a-InGaZnO (In:Ga:Zn = 2:3:1), O atom (bonded to 2 In and 1 Ga at 1.85 to 2.21 Å), defect-free, quenched sample 1
functional: LAK on r2SCAN geometries
remark: such values missed their lab check; a learned potential made the glass
¹⁷O C_Q: -4.11 MHz

a-InGaZnO (In:Ga:Zn = 1:3:2), metal atom (of those within 4 Å) whose 1s level changes most at interstitial H (charge +1)
functional: HSE06 ΔSCF on r2SCAN geometries
remark: not checked against measurements; a learned potential made the glass
1σ spread of the Ga 2p core-level binding-energy shift over 8 sites where that atom is Ga: 0.26 eV
1σ spread of the Zn 2p core-level binding-energy shift over 10 sites where that atom is Zn: 0.33 eV

amorphous InGaZnO4 of low density (5.24 g/cm³), In atom (bonded to 5 O at 2.10 to 2.19 Å), defect-free, quenched sample 8
functional: HSE06 on r2SCAN geometries
remark: such values missed their lab check, which had only other elements; a learned potential made the glass
¹¹⁵In NQCC (C_Q): 355 MHz

gas-phase dissociative electron attachment e⁻ + SnMe2(SiH3) → SnMe2⁻ + SiH3
functional: CCSD(T)//ωB97X-D3(BJ)
remark: not checked against measurements
thermochemical threshold at 0 K: 0.84 eV

fcc Rh, substitutional copper (Cu(Rh))
functional: RPBE
remark: the same calculation in PBEsol missed its lab check
relaxation volume: -1.3 Å3
dE_f/dε for biaxial strain in the (111) plane, tension positive: 28 meV/%
strain coefficient of the formation energy for uniaxial stress along [100], tension positive: 8 meV/%

an isolated pair of neutral N and Sc atoms, lowest electronic state found, relative to the separate atoms
functional: scalar-relativistic LDA
remark: not checked against measurements
pair interaction energy at an interatomic distance of 0.1 Å: 10763.3 eV
pair interaction energy at an interatomic distance of 0.125 Å: 7549.0 eV
pair interaction energy at an interatomic distance of 0.15 Å: 5558.8 eV
pair interaction energy at an interatomic distance of 0.2 Å: 3264.7 eV
pair interaction energy at an interatomic distance of 0.25 Å: 2044.2 eV
pair interaction energy at an interatomic distance of 0.3 Å: 1349.6 eV

unsupported 4-cation-layer ZrO2 (-111) slab cleaved from the monoclinic P21/c phase, bare
functional: r2SCAN+rVV10
remark: not checked against measurements; the k-mesh can miss a band edge
E_vac − E_CBM(bulk) averaged over both faces: 3.01 eV

Mo atom inserted into amorphous Nb2O5, charge +4, Fermi level at mid-gap, mean over cells' lowest sites
functional: HSE06 on r2SCAN geometries
remark: not checked against measurements; a learned potential made the glass; charge or spin leaves the guest in some cells
E_sol (ref. free Mo atom): -9.58 eV

amorphous In-Ga mixed oxide with a molar In-to-Ga ratio of 3:1, In atom (bonded to 6 O; 2.87 Å from the defect) at interstitial H (charge -1; as a hydroxyl; nearest metals In at 2.6 Å, Ga at 2.8 Å, Ga at 2.8 Å, In at 2.9 Å and Ga at 3.0 Å)
functional: DFT-r2SCAN
remark: such values missed their lab check, which had only other elements; a learned potential made the glass; it may ionize in a larger cell; metals trap two of the electrons, and in HSE06 such forms are almost never as stable as charge +1
¹¹⁵In NQCC (C_Q): 130 MHz
quadrupolar asymmetry parameter η_Q: 0.71

Ru(0001), with a quarter layer of O in hcp hollows (2×2), reaction SiH3(NiPr2) → SiH3* + NiPr2* (dissociative adsorption), 1.01 nm² cell
functional: r2SCAN+rVV10
remark: this method missed its lab check on barriers; a barrierless path may exist
activation barrier relative to the adsorbed state: 0.45 eV
transition state energy with respect to the isolated reactants: -1.13 eV

baddeleyite-type HfO2, phosphorus substitutional on hafnium (P(Hf)), net spin 1 μB at charge 0 and 0 μB at charge -1
functional: HISS
remark: one charge is never the lowest (negative U); the host also self-traps holes; such values missed their lab check
vertical optical emission energy, defect to valence band, charge -1 before capture: 1.91 eV
E_opt (vertical), hole photoionization to the valence band from charge 0: 4.82 eV

gas-phase ligand exchange Ir(hfac)(CO)2 + AlH3 → IrH(CO)2 + AlH2(hfac), hfac: hexafluoroacetylacetonate
functional: PW6B95-D3(BJ)//ωB97X-D3(BJ)
remark: not checked against measurements
ΔH_TS (298 K, singlet, step 2 of 2, vs. separated reactants): -119.3 kJ/mol

gas-phase ion-pair formation e⁻ + Co(EtCp) → Co⁺ + EtCp⁻ + e⁻
functional: r2SCAN-D4//ωB97X-D3(BJ)
remark: not checked against measurements
thermochemical threshold at 0 K: 9.15 eV

AlN(10-10), with one NH2 on each top Al and one H on each top N, reaction N-AlMe(OiPr)* + H → N-Al(OiPr)(CH2)* + H2 (hydrogen abstraction by a radical; following N-H* + AlMe2(OiPr) → N-AlMe(OiPr)* + CH4; the grafted Al is bonded to one N and one NH2 of the surface), 0.93 nm² cell
functional: HSE06-D3(BJ)//r2SCAN+rVV10
remark: not checked against measurements
adsorption energy prior to reaction, negative for binding: -0.15 eV
overall reaction energy, from separated reactants to separated products: -0.14 eV
pre-desorption reaction energy, from separated reactants to adsorbed products: -0.20 eV
energy of desorption of the gaseous product: 0.07 eV

Σ39 (752)[-111] symmetric tilt grain boundary in fcc Ir
functional: PBEsol + Landauer transport
remark: the same calculation in r2SCAN missed its lab check
areal resistance: 0.613 fΩ m²
mean electron reflectivity: 55.4 %
Landauer G/A: 0.9031 ×10¹⁵ S/m²

Si(100)-(2×1), with one H on each dimer atom, reacted AlMe2(OiPr) (inserted into a surface Si-Si bond), coverage 0.85 per nm²
functional: r2SCAN on r2SCAN+rVV10 geometries
remark: other products may be lower
vacuum-level shift upon adsorption (vs. the adsorbate-free surface): -0.32 eV

HfO2 (Pca2₁) doped with Si at 6.25% of the cation sublattice, (001) film at -2% biaxial strain, one quasi-random Hf30Si2O64 cell, uniform polarization reversal with oxygen crossing the cation planes, through Pbcm
functional: DFT-PBEsol
remark: not checked against measurements
barrier height for polarization switching: 153.9 meV per formula unit
E_reversed − E_initial (dopants fixed in place): 0.4 meV per formula unit
P_s along c (ΔP/2): 76.2 μC/cm²

hawleyite (CdS), indium substitutional on cadmium (In(Cd))
functional: HSE06 + a hydrogenic model with r2SCAN's band mass
remark: this method missed its lab check
donor level (+1/0) above E_v: 2.08 eV
donor ionization energy (+1/0): 0.03 eV
measured: CdS (P63mc): defect level below the conduction band = 33.8 meV (for In, donor, Cd site), defect level below the conduction band = 33.8 meV (for In, donor)

hexagonal Re in P63/mmc, hexagonal, slip by 1/3[-1-123] on (11-22)
functional: DFT-r2SCAN
remark: not checked against measurements
γ_usf, relaxed parallel as well as perpendicular to the slip plane: 2139 mJ/m²
normalized displacement at the GSFE curve maximum, with sideways relaxation also allowed: 0.73

reaction C2H4* → 2 CH2* on Al-terminated γ-TiAl(110)
functional: rev-vdW-DF2
remark: this method missed its lab check
E_a from the adsorbed reactant: 0.91 eV
apparent activation energy relative to the gas-phase reactant: 0.61 eV

*BHBr → *BH + *Br over Mo(110)
functional: non-spin-polarized r2SCAN+rVV10//rev-vdW-DF2
remark: the same calculation in rev-vdW-DF2 missed its lab check; these minima needn't be the lowest
E_a (forward, from the last local minimum before the TS): 0.067 eV
E_TS − E(local minimum just after the TS): 0.550 eV

SnS-type GeS monolayer, at -2% biaxial strain, in a form with the polar displacement turned along the zigzag axis, on the polar form's lattice
functional: DFT-r2SCAN
remark: not checked against measurements; the gap closes away from the polar form, so it's sensitive to the k-mesh
energy relative to the polar phase: 900.72 meV per 4-atom cell

dangling bond on a silicon atom with two Si and one O nearest neighbors, in the vicinity of the SiO2/Si(001) interface, 1.2 Å into the Si from interface 1, total charge -1, reaction: Si-H → H in one of that atom's back bonds
functional: DFT-r2SCAN
remark: one path at one site in one model; a carrier stays in the bands, so the reacting atoms have another charge; the same calculation in HSE06 missed its lab check
forward reaction barrier: 1.99 eV
reverse activation energy: 0.09 eV
ΔE = E_final − E_initial: 1.90 eV

amorphous In-Ga-Zn oxide (In:Ga:Zn = 3:1:1), O atom (bonded to 3 In; 3.14 Å from the defect) at interstitial H (charge +1; as a hydroxyl; nearest metals Zn at 2.4 Å, In at 2.6 Å, Ga at 2.7 Å, In at 3.1 Å and In at 3.1 Å)
functional: LAK on r2SCAN geometries
remark: such values missed their lab check; a learned potential made the glass
¹⁷O C_Q: 3.62 MHz

cubic Y2O3, diffusion of the Cl(O)-v(O) complex, path: the lowest for long-range travel, charge +3
functional: DFT-PBEsol
remark: a rival form or path lies close; not checked against measurements
lowest principal value of the elastic dipole difference, saddle point minus orientation-averaged ground state (positive = expansive): -1.4 eV
middle eigenvalue of ΔP = P_saddle − ⟨P_ground state⟩, with ⟨ ⟩ the average over orientations (positive for lattice expansion): 3.6 eV
maximum eigenvalue of the elastic dipole difference P_saddle − ⟨P_gs⟩, with ⟨ ⟩ the average over orientations (positive = expansive): 12.2 eV

wurtzite BeO in P63mc, hexagonal, antimony substitutional on beryllium (Sb(Be))
functional: DFT-HSE06
remark: a charge may not be stable; the host's gap may be too narrow
triple acceptor level (−2/−3) above E_v: 7.61 eV
triple acceptor level (−2/−3) below E_c: 1.96 eV

gaseous SMe⁺, cation of: methanethiyl radical
functional: ωB97M-V//ωB97X-D3(BJ)
spin multiplicity of the ground state: 3

gaseous B(vinyl), name: vinylboron
functional: ωB97M-V//ωB97X-D3(BJ)
C 2p character of the excess-electron orbital in the relaxed anion: 57 %
B 2p character of the excess-electron orbital in the relaxed anion: 40 %
r_rms of the extra electron's orbital in the relaxed anion: 2.0 Å

aluminum interstitial migrating along the Σ5 (310)[001] symmetric tilt boundary in a bicrystal of CsCl-type IrAl
functional: DFT-r2SCAN
remark: not checked against measurements
ΔE_seg (reference: same defect in bulk IrAl, negative = segregation favored): -8.01 eV

tetragonal (P42/nmc) ZrO2:Y with Y at a cation-site fraction of 6.25% and compensating V_O at an O-site fraction of 1.56%, clamped to the polar phase's (001) plane at +1% biaxial strain, in its own lowest orientation, one quasi-random Zr30Y2O63 cell
functional: DFT (LDA)
remark: not checked against measurements
orientationally averaged ε_∞: 5.43

the reaction H2* → 2 H* on Si-terminated tetragonal MoSi2(112) precovered with 16.9 F per nm², 1.24 nm² cell
functional: harmonic transition-state theory on optB88-vdW//rev-vdW-DF2
remark: the same calculation in rev-vdW-DF2 missed its lab check on clean surfaces' barriers; the barrier may be too high, as the path starts above the reactants' lowest state; the surface itself rearranges; the layer rearranges into a higher form than its reference, and a lower one may exist; may include a further rebuilding of the surface; the saddle is mainly another motion than the bond's breaking
log10 of the reactive sticking probability at 300 °C, assuming no blocking by the layer: -12.3

3C-SiC in F-43m, cubic, boron substitutional on silicon (B(Si)), 3C polytype, charge 0, spin 1/2, about C3v symmetry, nucleus: Si with 4 C at 1.89 Å, 4.65 Å from the atom with the most spin, mean of 3 alike
functional: r2SCAN on HSE06 geometries
N↑ − N↓ in the atom's Voronoi cell: 0.005 electrons